First-principles data

B2 cobalt aluminide by DFT (PBE) → bulk modulus B 182 GPa [observed: bulk modulus 162 GPa (CsCl type)]
Bi₃SbTe₆, sheet, -2.4% uniaxial strain along a shortest lattice vector by CHGNet 0.3.0 (machine-learned potential) → total energy per atom referenced to zero strain 0.794 meV per atom, uniaxial stress (tension positive) -0.303 N/m
Li₂HfWO₆ [C2], +1.6% uniaxial strain along [001] by DFT (PBE) (remark: doubtful) → average electron effective mass 4.28 m₀
RhCu [Pmma] by PET-OMat-S (machine-learned potential) → total energy with respect to the P6̄m2-ordered phase 24.72 meV per atom